formula	symmetry	method	bulk modulus [GPa]
Cs6Ta5ReOCl4F30	P1	r2SCAN+rVV10	17
YCuSi2	Cmcm	r2SCAN+rVV10	116
PbPoO3	Cc	r2SCAN	46
Zr2CN	P4/mmm	r2SCAN	249
AgGaSi2As4	Pc	r2SCAN	74
TlPbCuSiO4	P-1	r2SCAN+U	24
TlAlSiO4	R3c	r2SCAN	30
CoAuO2	Pna21	r2SCAN+U	89